r2SCAN+D3(BJ) gives ZrSnTe4 [Cmc21] a formation energy per atom of -0.64 eV per atom.
r2SCAN+D3(BJ) predicts that triclinic C$_{10}$H$_{15}$N$_{3}$O$_{8}$ [P1] (under an applied pressure of 4 GPa) has a theoretical smallest direct gap of 4.556 eV.
PET-MAD-S 1.6 (machine-learned potential) predicts that orthorhombic Hf$_{2}$S$_{2}$TeSe [Imm2] has a frequency of the lowest Γ-point optical mode (negative values denote imaginary frequencies) of 53.46 cm-1.
WC gives LiLa2RuO6 [P21/c] (+2.4% biaxial strain in the (001) plane) a net magnetization of 0.30 μB per atom.